Calculated properties

We ran r²SCAN on orthorhombic BaSi6N8 (Imm2, #44) (+1% biaxial strain parallel to (100), zero out-of-plane strain) and found that its mean distance to the nearest neighbour is 1.792 Å, its shortest distance from Si to its first shell of neighbours is 1.673 Å and its longest distance from Si to its first shell of neighbours is 1.771 Å.